Q: What does r2SCAN meta-GGA give for FeAlSi2 (space group Cmcm)?
A: The net magnetic moment μ is 0.00 μB per atom.

Q: What does r2SCAN meta-GGA give for NiAs-type NiTe (remark: the magnetic order is undecided)?
A: The net magnetic moment μ is 0.00 μB per atom.

Q: What does r²SCAN+U give for Ti$_2$SrBaO$_6$ (space group #123)?
A: The net magnetic moment μ is 0.00 μB per atom.

Q: What does r2SCAN meta-GGA give for alpha-ThSi2-type LaGe$_2$ (space group #141)?
A: The net magnetic moment μ is 0.00 μB per atom.

Q: What does r2SCAN meta-GGA give for GdAsO$_3$ (space group #14) (remark: the magnetic order is undecided)?
A: The net magnetic moment μ is 1.40 μB per atom.

Q: What does r2SCAN meta-GGA give for Sn$_6$CuLa$_2$ (space group #38)?
A: The net magnetic moment μ is 0.00 μB per atom.

Task: estimate the HSE06 hybrid DFT result for MnBa$_2$O$_3$ (space group #15).
Answer: net magnetic moment μ 0.00 μB per atom

Q: What does r2SCAN meta-GGA give for Sc$_2$Sr$_3$O$_6$ (space group #167)?
A: The net magnetic moment μ is 0.00 μB per atom.

Task: estimate the r²SCAN+rVV10 result for Ag$_2$SiS$_3$ (space group #14).
Answer: net magnetic moment μ 0.00 μB per atom

Task: estimate the HSE06 hybrid DFT result for Mn$_2$La$_3$Sb$_3$O$_{14}$ (space group #166).
Answer: net magnetic moment μ 0.00 μB per atom

Q: What does vdW-DF-cx give for Ge3As2Se6 (space group R-3m)?
A: The net magnetic moment μ is 0.00 μB per atom.

Task: estimate the r2SCAN meta-GGA result for MnRuAl2 (space group P4/mmm).
Answer: net magnetic moment μ 0.00 μB per atom

Q: What does r2SCAN meta-GGA give for NiBaN (space group #62)?
A: The net magnetic moment μ is 0.00 μB per atom.

Q: What does r2SCAN meta-GGA give for RbLiHgS2 (space group I-4m2)?
A: The net magnetic moment μ is 0.00 μB per atom.

Task: estimate the r2SCAN meta-GGA result for BaGdCuO2(BO3) (space group P4bm) (remark: the magnetic order is undecided).
Answer: net magnetic moment μ 0.00 μB per atom

Q: What does r2SCAN meta-GGA give for CaSrSi (space group #62)?
A: The net magnetic moment μ is 0.00 μB per atom.